Calculated properties

r2SCAN meta-GGA gives gold (Fm-3m) a net magnetic moment of 0.00 μB/atom.
r2SCAN meta-GGA predicts that aluminium arsenite (R-3) has a density of 3.81 g/cm³, an energy above competing phases of -2 meV/atom and a cohesive energy of 5.29 eV/atom.
AFQMC on cohesion (with the RPA's size correction) gives LiNbO2 (P63/mmc) a cohesive energy by AFQMC of 6.20 eV per atom and a share of the cohesive energy that comes from correlation of 45 %.
r2SCAN meta-GGA gives κ-Zr₉Mo₄Ni a density of 7.42 g/cm³, an energy above competing phases of -6 meV/atom, a cohesive energy of 5.73 eV/atom and a states at Fermi level of 0.91 per eV per atom.
r²SCAN+rVV10 predicts that CuNb₂S₄ (P3m1) has a shear modulus of 35 GPa and a Young's modulus of 91 GPa.
r²SCAN+rVV10 predicts that silver(II) hexafluoroantimonate (P-1) (remark: the magnetic order is undecided) has a net magnetic moment of 0.07 μB/atom.
r2SCAN meta-GGA predicts that the (10-11) ThSc₂ surface (R-3m) has a surface energy of 1.15 J/m2.
derived from G0W0 from HSE06 predicts that Ga₃AlN₄ (Pm) has a widening of HSE06's gap by G0W0 of 0.71 eV.
r2SCAN meta-GGA gives Y3AlC (Pm-3m) a net magnetic moment of 0.00 μB/atom.
DD-r²SCANH with spin-orbit coupling gives tellurium pentoxide (P2₁) a calculated band gap of 4.45 eV.
HSE06 hybrid DFT gives Li₃LaAs₂ (P-3m1) a calculated least direct gap of 1.36 eV, a density of 4.48 g/cm³ and an energy above competing phases of -23 meV/atom.
derived from diffusion Monte Carlo on cohesion (with LDA's fixed nodes) and from the RPA on formation and cohesion (on r²SCAN's orbitals) gives Ca₃SbN (Pm-3m) a shortfall of the RPA's cohesive energy of 0.21 eV per atom.
r2SCAN meta-GGA predicts that Cr23C6 (Fm-3m) (remark: the magnetic order is undecided) has a net magnetic moment of 0.06 μB/atom.
HSE06 hybrid DFT predicts that Rb₂K₄Co₂O₅ (P4₂/mnm) has a calculated least direct gap of 2.94 eV.
r2SCAN meta-GGA gives Ga₂Si₂O₇ (C2/m) a volume of 10.4 Å³/atom.
r2SCAN meta-GGA predicts that Pt₂CuIn (P4/mmm) has a density of 15.31 g/cm³, an energy above competing phases of 9 meV/atom, a cohesive energy of 4.84 eV/atom and a states at Fermi level of 0.26 per eV per atom.
r2SCAN meta-GGA gives Zn₂Sn₂As₃N (C2) a formation energy of -0.13 eV/atom.
r2SCAN meta-GGA predicts that Ba₂Ni₃N₂ (Aea2) (remark: the magnetic order is undecided) has a net magnetic moment of 0.17 μB/atom.
r²SCAN+rVV10 predicts that RbH₃P₂O₆ (P-1) has a density of 2.67 g/cm³, an energy above competing phases of 45 meV/atom and a cohesive energy of 4.50 eV/atom.
r2SCAN meta-GGA predicts that Zr3Zn11 (Immm) has a density of 7.44 g/cm³, an energy above competing phases of 14 meV/atom, a cohesive energy of 2.65 eV/atom and a states at Fermi level of 0.48 per eV per atom.
r2SCAN meta-GGA predicts that La₂B₄O₉ (P-1) has a formation energy of -3.10 eV/atom.
HSE06 hybrid DFT predicts that In₃AlP₄ (I-42m) has a volume of 24.2 Å³/atom.
r2SCAN meta-GGA gives the (21-30) ThFe₄Co surface (P-6m2) a surface energy of 2.00 J/m2.
HSE06 hybrid DFT predicts that LiHgPS₄ (I-4) has a calculated band gap of 3.35 eV.
r2SCAN meta-GGA gives ZrMn₆Ge₆ (P6/mmm) a net magnetic moment of 0.00 μB/atom.
r2SCAN meta-GGA gives fcc samarium metal a density of 7.37 g/cm³ and a states at Fermi level of 1.24 per eV per atom. Experiment gives Sm (phase not stated) a density of 7.54 g/cm³ (293 K, one allotrope, not named).
PBEsol+DMFT at 600 K with a fixed double counting predicts that Co₂Sn₁₃ (P-1) has a magnetic ions' share of the states at the poorer edge of the gap by DMFT, taken as 0 if there is no gap or a wide band sets it of 0.00 %.
r2SCAN meta-GGA predicts that RhSn4 (I41/acd) has a shear modulus of 35 GPa and a Young's modulus of 91 GPa.
r2SCAN meta-GGA gives ReCoBe (Imma) a bulk modulus of 273 GPa.
r2SCAN meta-GGA gives vanadium aluminium carbide MAX phase (P6₃/mmc) a volume of 11.8 Å³/atom.
r2SCAN meta-GGA gives Al2Si2O7 (C2/c) a bulk modulus of 146 GPa.
r2SCAN meta-GGA predicts that Ca₂RuH₄ (Cmcm) has a density of 3.35 g/cm³, an energy above competing phases of 48 meV/atom and a cohesive energy of 3.39 eV/atom.